Ni2Cu3(001) surface in C2/m, monoclinic, 10.6 Å slab by MACE-MPA-0 (machine-learned potential) → E_surf 2.30 J/m2
K4ZnP2(11-20) surface in R-3m, rhombohedral, 11.2 Å slab by PBEsol → E_surf 0.31 J/m2
WMoSi4(100) surface in Cmmm, orthorhombic, 6.8 Å slab by PBEsol (remark: doubtful: it includes the strain energy of another functional's geometry) → E_surf 2.50 J/m2
Si2CGe(11-20) surface in R3m, rhombohedral, 10.0 Å slab by SevenNet-l3i5 (machine-learned potential) → E_surf 0.65 J/m2